Computed values

| Compound | Symmetry | System | Method | Result |
|---|---|---|---|---|
| AsGePZn(221) surface | #9 | - | r2SCAN | surface energy 0.83 J m⁻² |
| MgN$_{3}$Ta$_{2}$ | #193 | - | r2SCAN | bulk modulus 295 GPa |
| B$_{2}$Hf$_{2}$N | #166 | - | r2SCAN, quasi-harmonic to first order | r2SCAN-calculated average linear thermal expansivity at room temperature 5.7 ×10⁻⁶ K⁻¹; mean α$_{L}$ (r²SCAN, 300–1000 K) 7.1 ×10⁻⁶ K⁻¹; average Grüneisen parameter at room temperature (r2SCAN) 1.59; r2SCAN thermal pressure coefficient at room temperature 4.43 MPa/K; r2SCAN lattice thermal expansion coefficient (1/a)(da/dT) at room temperature 5.5 ×10⁻⁶ K⁻¹; coefficient of thermal expansion α$_{b}$ in the b direction at room temperature calculated with r2SCAN 5.5 ×10⁻⁶ K⁻¹ |
| MgP$_{2}$ | #98 | - | r2SCAN | ΔE$_{f}$ -0.47 eV/atom |
| Cu$_{2}$MoO$_{4}$ | #148 | - | r2SCAN+U | volume per atom 14.6 Å³ per atom |
| Hf$_{7}$N$_{16}$Y$_{8}$Zn | #166 | - | r2SCAN | density ρ 9.08 g/cm^3; energy above the convex hull of competing phases 60 meV per atom; cohesive energy E$_{c}$ 6.72 eV/atom; DOS at the Fermi level 0.18 per eV per atom |
| FeGeSi | #64 | wavelength: 940, thickness: 600, diameter: 5, bias: 1.2, gap: HSE06, bands: hse06 | a photodiode's simulation (drift-diffusion, with HSE06's gap and carriers and r2SCAN's spectrum) | photodiode 3 dB bandwidth 3.15 GHz; QE (λ = 940 nm) 0.00 %; efficiency-bandwidth product 0.00 GHz; saturation photocurrent per unit area 2919.1 A/cm² |
| MgH$_{2}$ (magnesium hydride) | #164 | (0001) facet | r2SCAN+rVV10 | surface energy 0.09 J m⁻² |
| β-indium(III) iodide | - | - | HSE06 | calculated E$_{g}$^dir 3.22 eV |
| KNaNb$_{2}$Se$_{4}$ | #164 | - | r2SCAN+rVV10 | bulk modulus 69 GPa |
| CsFO$_{2}$Te | #8 | - | r2SCAN+rVV10 | ΔE$_{f}$ -1.81 eV/atom |
| BiV3O9 | C2221 | - | r2SCAN | magnetic moment per atom 0.00 Bohr magnetons per atom |
| Ba$_{5}$Hf$_{5}$KNbO$_{18}$ | #47 | - | r2SCAN | shear modulus of elasticity 106 GPa; modulus of elasticity 264 GPa |
| Au$_{4}$Pt | #166 | - | r2SCAN | square root of the Fermi-surface average of v_F² 10.01 10⁵ m/s; intraband plasma frequency for a-axis polarisation 7.65 eV; intraband plasma frequency for b-axis polarisation 7.65 eV; ω$_{p}$,c 6.79 eV |
| As$_{2}$Mg$_{2}$Zn | #43 | - | r2SCAN+rVV10 | bulk modulus 49 GPa |
| Sc2MgB6 | Pmma | - | r2SCAN | ΔE$_{f}$ -0.66 eV/atom |
| MgNiO2 | R-3m | temperature: 300 | Boltzmann equation in PET-OMat, on a structure that the potential relaxed and DFT didn't | relative weight of the Wigner coherence term in κ$_{lat}$ at room temperature (BTE with an ML interatomic potential) 3.14 %; fractional four-phonon scattering rate Γ$_{4}$/Γ$_{tot}$ of heat-carrying phonons at room temperature from the Boltzmann transport equation (BTE) using an ML interatomic potential 7.2 %; phonon mean free path at which the normalized cumulative κ$_{L}$ reaches 0.5 (BTE with an MLFF, T = 300 K) 18.2 nm; aa component of the lattice thermal conductivity tensor at room temperature (phonon Boltzmann equation, ML interatomic potential) 17.35 W/m-K; MLIP-BTE κ$_{l}$ ∥ b at room temperature 17.35 W/m-K; phonon thermal conductivity along the c axis at room temperature from the BTE with an ML potential 10.34 W/m-K |
| O$_{4}$RuV | #65 | - | r2SCAN | calculated E$_{g}$ 0.00 eV |
| Mg$_{9}$N$_{3}$Sc$_{4}$ | #166 | - | r2SCAN | magnetic moment per atom 0.00 Bohr magnetons per atom |
| As$_{2}$GaInSZn | #8 | donors: 5, acceptors: 5, bias: 0.3 | Kwant, on bands from HSE06 with spin-orbit coupling | tunnelling current at a reverse bias of 0.3 V 5.1 log₁₀ of A/cm²; area-specific tunnel resistance at V = 0 -5 log₁₀ of Ω cm²; forward-bias peak tunneling current 3.5 log₁₀ of A/cm² |
| SiO$_{2}$ (silicon dioxide) | #40 | - | r2SCAN | hydrostatic piezoelectric coefficient d$_{h}$ 0.3 pC/N; lowest eigenvalue of the piezoelectric strain tensor d$_{3jk}$ (field along polar axis 3) -0.8 pC/N; largest shear piezoelectric strain constant 5.0 pC/N; largest squared coupling factor of the thickness-shear mode 1.9 % |
| Be4AgCu5 | P4mm | - | r2SCAN | density ρ 7.26 g/cm^3; energy above the convex hull of competing phases 57 meV per atom; cohesive energy E$_{c}$ 3.79 eV/atom; DOS at the Fermi level 0.23 per eV per atom |
| hexagonal La2O3 | P-3m1 | temperature: 300 | HSE06 | κ$_{L}$ along c at room temperature (HSE06, phonon BTE) 3.08 W/m-K |
| H$_{3}$SeZr$_{2}$ | #164 | - | anisotropic Eliashberg theory in r2SCAN | anisotropic Eliashberg T$_{c}$ (r2SCAN) 0.2 K |
| Co$_{2}$Ti$_{13}$ | #2 | - | r2SCAN | shear modulus of elasticity 38 GPa; modulus of elasticity 104 GPa |
| SrSiO3 | Pm-3m | - | HSE06 | calculated E$_{g}$ 4.85 eV |
| BBeTa(310) surface | #12 | - | r2SCAN | WF 4.76 eV |
| ordered Hg$_{0.75}$Zn$_{0.25}$S | #152 | - | r2SCAN+rVV10 | ΔE$_{f}$ -0.35 eV/atom |
| Ca3MgTeSeBr4 | R3m | - | r2SCAN with the gap of HSE06, with independent particles | k (film, λ = 193 nm) 1.35; film refractive index at 193 nm 2.36 |
| NaSH | P4/nmm | - | HSE06 | calculated E$_{g}$^dir 3.73 eV |